MS0 gives Mg2MnIBr5 (Cm) (spins ferromagnetic) a calculated E_gap of 3.0 eV.